First-principles data

Task: estimate the LDA result for the (11-20) surface of IrCo3Ni2 (P3m1) (5.1 Å film).
Answer: net moment 1.19 μB per atom

Q: What does r2SCAN give for the (0001) surface of MnNi3 (R-3m) (4.0 Å film)?
A: The net moment is 1.49 μB per atom.

Task: estimate the HSEsol result for the (11-20) facet of NiSr2Ge (#160) (4.2 Å slab).
Answer: density of states within about 0.2 eV of the Fermi level 0.834 states/eV per atom

Q: What does r2SCAN give for CoFe8 (#139)?
A: The volume is 11.6 Å³ per atom.

Task: estimate the r2SCAN result for the (1 1 0) facet of La2O (#123) (10.2 Å slab).
Answer: surface energy 0.70 J/m²

Task: estimate the PBEsol result for the (0 1 0) facet of YSeO3F (#11) (10.5 Å slab).
Answer: electron affinity 2.98 eV

Task: estimate the r2SCAN result for the (1 0 0) facet of AuK5Cl4 (#12) (12.9 Å slab).
Answer: calculated smallest direct gap 3.622 eV

Q: What does r2SCAN give for a neutral Al vacancy in Sr3TiAl2O9 (P-3m1) (45-atom cell)?
A: The density of states within about 0.4 eV of the Fermi level is 0.707 states/eV per atom.

Task: estimate the r²SCAN+D3(BJ) result for a freestanding sheet of At2Br (#5) (3-layer stack).
Answer: mean electron mass 0.63 electron masses

Q: What does HSE06 give for a neutral Ga vacancy (V(Ga)) in GaCoMo (#107) (27-atom supercell) (remark: doubtful)?
A: The net spin moment of the cell is 15.87 μB.

Q: What does PET-OMAD-S (machine-learned potential) give for the (1 0 1) facet of ZrMgN2 (#141) (8.0 Å slab)?
A: The surface energy is 1.72 J/m².

Q: What does LDA give for a neutral Al-on-Sb antisite (site 4 of 6) in In6AlPSb6 (P1) (28-atom cell)?
A: The calculated gap between filled and empty levels is 0.000 eV.

Task: estimate the PBEsol result for the (10-10) surface of CoAlF6 (R-3) (4.3 Å film).
Answer: net moment 0.50 μB per atom

Q: What does TM give for the (0001) facet of Cu3Pt (#194) (8.4 Å slab)?
A: The density of states within about 0.2 eV of the Fermi level is 0.389 states/eV per atom.

Q: What does HSEsol+SOC give for the (1 0 0) facet of In2PdIrBa (#129) (4.7 Å slab)?
A: The calculated band gap is 0.00 eV.

Q: What does HSE06 give for the (11-20) facet of AlZnPS (#160) (17.2 Å slab)?
A: The ionization potential is 6.33 eV.